a single Cu adatom on one layer of pseudomorphic Pt on Ru(0001) by transition-state theory on r2SCAN+rVV10 (remark: not checked against measurements; the added element's arrangement is assumed) → hopping rate per path in the easiest direction at 25 °C 9.1e+09 s⁻¹, hopping rate per path in the easiest direction at 100 °C 2.7e+10 s⁻¹, hopping rate per path in the easiest direction at 250 °C 9.7e+10 s⁻¹
Ba-doped tetragonal (P42/nmc) ZrO₂ with Ba on 3.12% of cation sites and compensating vacancies on 1.56% of O sites, in-plane cell vectors of the polar phase's (111) plane scaled by +3% biaxial strain, own orientation of lowest energy, one special quasi-random Zr₃₁BaO₆₃ cell by LDA (remark: not checked against measurements; the tetragonal cell is distorted, and is tetragonal only on average) → minimum pseudocubic lattice parameter 5.125 Å, intermediate axis length of the pseudocubic unit cell 5.132 Å, long-axis lattice parameter of the pseudocubic cell 5.183 Å